With transition-state theory on optB88-vdW//r2SCAN+rVV10, we obtain for the reaction [C8H18O3P]H* + Ru(EtCp)2 → [C8H18O3P]Ru(EtCp)* + EtCpH (Ru(EtCp)2 = bis(ethylcyclopentadienyl)ruthenium) at a full inhibitor layer of octylphosphonic acid (bound by OctPO3H2 → PC8H18O3* + ½ H2; 5.7 per nm²) on Ru(0001) (clean surface) (1.57 nm² cell, gas at 10 Pa) (remark: not checked against measurements; a lower path may exist; an inhibitor lifts off the surface, over an unknown barrier; from a constrained structure, not a true saddle; with estimated vibrations) an Arrhenius activation energy of the reaction from the adsorbed state at 250 °C of 11.66 eV, a log k (base 10, k in s⁻¹) for the surface reaction from the adsorbed state at 250 °C of -99.5 and a log10 of the reactive uptake coefficient at 250 °C of -112.6.

Calculations on the reaction MoCl5 → MoCl4* + Cl* at a full inhibitor layer of aniline (bound by aniline + OH* → C6H6N* + H2O; 3.3 per nm²), less one molecule per cell, on hydroxylated (0001) surface of hexagonal La2O3 with 10.0 OH groups per nm² (1.20 nm² cell, gas at 10 Pa) with transition-state theory on r2SCAN+rVV10 (remark: not checked against measurements; a surface atom is drawn up, over an unknown barrier; from a constrained structure, not a true saddle; other bonds change too; the slab has a lower form; the surface has many forms, and lower ones may exist; with estimated vibrations) yield a log10 of the reactive uptake coefficient at 400 °C of 0.0.

Calculations on the reaction MoO2Br* + H2 → MoHO2* + HBr on TiN(111) with 1 ML of O in the next N positions and H on 1/3 of the O, holding the O-MoO2Br* left by O-H* + MoO2Br2 → O-MoO2Br* + HBr (0.93 nm² cell) with r2SCAN+rVV10 (remark: not checked against measurements; a structure isn't fully relaxed) yield a final-state energy with products adsorbed, relative to reactants at infinite separation of 1.17 eV, a reaction energy from the separated reactants to the separated products of 1.50 eV and a desorption energy of the gaseous by-product of 0.33 eV.

Calculations on the reaction Ru(tmm)(CO)3 → C7H5O3Ru* + H* (by C-H scission, on the surface's metal atoms; Ru(tmm)(CO)3 = tricarbonyl(trimethylenemethane)ruthenium) on Cl(0.5 ML, fourfold hollow)/Cu(100) in a c(2×2) structure (1.01 nm² cell, gas at 10 Pa) with transition-state theory on rev-vdW-DF2//r2SCAN+rVV10 (remark: this method missed its lab check on sticking probabilities; a higher saddle may lie on the way; assumes that the H is carried off; with estimated vibrations) yield a log10 of the site-normalized net reaction rate in s⁻¹ at 150 °C, with competing channels neglected of -26.9, a log10 of the site-normalized net reaction rate in s⁻¹ at 250 °C, with competing channels neglected of -21.9, a log10 of the site-normalized net reaction rate in s⁻¹ at 350 °C, with competing channels neglected of -18.5 and a log10 of the site-normalized net reaction rate in s⁻¹ at 450 °C, with competing channels neglected of -16.0.

With optB88-vdW//r2SCAN+rVV10, we obtain for the reaction C4H7O* + H2 → butanal + H* at a full inhibitor layer of butanal (bound by butanal → C4H7O* + ½ H2; 5.4 per nm²) on Pt(111) (clean surface) (1.67 nm² cell) (remark: r2SCAN+rVV10 missed its lab check on layers' densities and losses) a reaction energy from the separated reactants to the separated products of 0.74 eV.

With rev-vdW-DF2//r2SCAN+rVV10, we obtain for the reaction C4H12NOSi* + H* → C4H13NOSi at a full inhibitor layer of bis(dimethylamino)dimethylsilane (bound by SiMe2(NMe2)2 + H* → SiC4H12N* + C2H7N; 1.9 per nm²) on amorphous RuO2 film on Ru(0001) bearing 3.8 OH/nm² (model of the native oxide on Ru) (1.57 nm² cell) (remark: r2SCAN+rVV10 missed its lab check on layers' densities and losses; its electronic state is in doubt; one patch of a glass that a learned potential made) an activation barrier of 0.41 eV, a ΔE_rxn to the adsorbed products of 0.31 eV, a reaction energy to the separated products of 1.77 eV and a desorption energy of the gaseous by-product of 1.46 eV.

Calculations on the reaction Ru(tmm)(CO)3 → Ru(tmm)(CO)2* + CO (Ru(tmm)(CO)3 = tricarbonyl(trimethylenemethane)ruthenium) at a full inhibitor layer of phenol (bound by phenol → C6H5O* + H*; 1.7 per nm²) on a-Si3N4 with an areal density of 4.3 per nm² for NH2 and 4.3 per nm² for NH (1.16 nm² cell) with rev-vdW-DF2//r2SCAN+rVV10 (remark: not checked against measurements; its edge-sharing tetrahedra may be unusually reactive; one patch of a glass that a learned potential made; the slab has a lower form) yield a final-state energy with products adsorbed, relative to reactants at infinite separation of 0.48 eV and a reaction energy from the separated reactants to the separated products of 0.57 eV.

With transition-state theory on HSE06-D3(BJ)//r2SCAN+rVV10, we obtain for the reaction O-H* + MoO2Cl2 → O-MoO2Cl* + HCl at a full inhibitor layer of butanethiol (bound by BuSH + OH* → C4H9S* + H2O; 5.7 per nm²), less one molecule per cell, on wurtzite CoO(0001) with 5.7 bridging OH per nm² (a model of cobalt's native oxide) (1.40 nm² cell, gas at 10 Pa) (remark: not checked against measurements; from a constrained structure, not a true saddle; its electronic state is in doubt; the top may be a constrained point on the way into the layer; with estimated vibrations) an Arrhenius activation energy of the reaction from the adsorbed state at 400 °C of 0.39 eV, a log k (base 10, k in s⁻¹) for the surface reaction from the adsorbed state at 400 °C of 9.2 and a log10 of the reactive uptake coefficient at 400 °C of -5.0.

With optB88-vdW//r2SCAN+rVV10, we obtain for the reaction [C6H12BO2]* + HfCl4 → Cl* + [C6H12BO2]HfCl3* at a full inhibitor layer of pinacolborane (bound by HBpin → BC6H12O2* + ½ H2; 2.7 per nm²) on W(110) (clean surface) (1.48 nm² cell) (remark: not checked against measurements; the top may be a constrained point on the way into the layer) an ETS relative to the separated reactants of 1.82 eV.

With transition-state theory on optB88-vdW//r2SCAN+rVV10, we obtain for tris(methylcyclopentadienyl)yttrium adsorbed on a full inhibitor layer of aniline (bound by aniline + OH* → C6H6N* + H2O; 4.2 per nm²) on amorphous HfO2 with 6.7×10¹⁴ OH/cm² (1.19 nm² cell, gas at 10 Pa) (remark: not checked against measurements; one patch of a glass that a learned potential made; with estimated vibrations) a log10 of the equilibrium fractional coverage by the intact molecule at 250 °C, ignoring reactions of -4.6.

With optB88-vdW//r2SCAN+rVV10, we obtain for the reaction Ru(EtCp)2 → C14H17Ru* + H* (by C-H scission; Ru(EtCp)2 = bis(ethylcyclopentadienyl)ruthenium) at a full inhibitor layer of (dimethylamino)trimethylsilane (bound by SiMe3(NMe2) → SiC5H14N* + ½ H2; 1.9 per nm²) on Ir(111) (clean surface) (1.59 nm² cell) (remark: not checked against measurements) an ETS relative to the separated reactants of 0.69 eV, a transition-state energy relative to the adsorbed state of 1.72 eV, a ΔETS = ETS(with inhibitor) − ETS(without inhibitor), best site on each surface of 2.15 eV and a final-state energy with products adsorbed, relative to reactants at infinite separation of -0.08 eV.

Calculations on the reaction Mo(CO)6 → Mo(CO)5* + CO on Ge(100)-(2×1):H with one H per dimer atom (1.28 nm² cell, gas at 10 Pa) with transition-state theory on rev-vdW-DF2//r2SCAN+rVV10 (remark: this method missed its lab check on sticking probabilities) yield a log10 of the site-normalized net reaction rate in s⁻¹ at 150 °C, with competing channels neglected of -11.6, a log10 of the site-normalized net reaction rate in s⁻¹ at 250 °C, with competing channels neglected of -9.2, a log10 of the site-normalized net reaction rate in s⁻¹ at 350 °C, with competing channels neglected of -7.6 and a log10 of the site-normalized net reaction rate in s⁻¹ at 450 °C, with competing channels neglected of -6.4.